DFT results

r2SCAN+rVV10 predicts that rutile TiO₂ with 2 Ti replaced by Sn in a supercell of 8 formula units (single SQS, relaxed to zero stress) (remark: not checked against measurements) has a total energy minus that of 0.75 rutile TiO₂ and 0.25 rutile SnO₂ combined of 70.1 meV per formula unit.